Computed values

Cu5O2(AsO4)2 (P-1) by r2SCAN+U -> net moment 0.00 μB per atom
Ca2Al3Ge (Cm) by DFT (r2SCAN) -> net moment 0.00 μB per atom
niobium subcarbide (P-3m1) by rev-vdW-DF2 -> net moment 0.00 μB per atom
Sc3MoN4 (P2/c) by hybrid DFT (HSE06) -> net moment 0.00 μB per atom
MgCdO2 (I-42d) by DFT (r2SCAN) -> net moment 0.00 μB per atom
Cu2InO4 (C2/m) by DFT (r2SCAN) -> net moment 0.00 μB per atom
Pt2Bi3Te (P-3m1) by r2SCAN+D4 -> net moment 0.00 μB per atom
UTaC2 (R-3m) by DFT-PBEsol -> net moment 0.00 μB per atom